{"compound": "V4ZnAlC2", "space_group": "P-6m2", "system": "(11-20) surface, 4.3 Å film", "method": "GGA-PBEsol", "surface energy σ [J/m2]": 2.91}
{"compound": "Al9Mg5", "space_group": "R-3m", "system": "neutral Al-on-Mg antisite defect (Al_Mg) (16-fold site), 56-atom cell", "method": "HSE", "electronic DOS in a window of about ±0.4 eV centered on the Fermi energy [states/eV per atom]": 0.358}
{"compound": "ZnNi4O5", "space_group": "C2/m", "system": "neutral O vacancy (V_O) (next to 4 Ni and 2 Zn), 30-atom cell, from the pure elements", "method": "GGA-PBEsol", "remark": "not the ground state; doubtful", "formation energy E_f [eV]": 1.61}
{"compound": "β-Al2TiO5", "space_group": "Cmcm", "system": "Ta substituting for Ti, 1 in 6", "method": "r²SCAN", "lattice parameter a [Å]": 3.599, "lattice parameter b [Å]": 9.379, "c [Å]": 9.739, "average distance from the dopant site to its 6 nearest neighbors [Å]": 1.986, "ΔV/V (per-atom volumes) [%]": 1.237}
{"compound": "MgAu2F8", "space_group": "P21/c", "system": "Br substituting for F (site 1 of 4), 1 in 32", "method": "DD-r²SCANH", "computed largest energy gap near the Fermi level [eV]": 5.153, "computed energy gap between occupied and unoccupied states [eV]": 5.153}
{"compound": "CaSr3Ba3(0001) surface", "space_group": "P63/m", "system": "13.7 Å film", "method": "GGA-PBEsol", "work function Φ [eV]": 2.56}
{"compound": "Cu2GeSe3", "space_group": "P31m", "system": "neutral Se vacancy (V_Se) (next to 2 Cu and 2 Ge), 36-atom cell, from the pure elements", "method": "r²SCAN+SOC", "remark": "doubtful: it includes the strain energy of another functional's geometry", "formation energy E_f [eV]": 0.51}
{"compound": "Bi2Ti2Sr2OF2(100) surface", "space_group": "I4/mmm", "system": "8.1 Å film", "method": "BEEF-vdW", "electronic DOS in a window of about ±0.2 eV centered on the Fermi energy [states/eV per atom]": 0.477}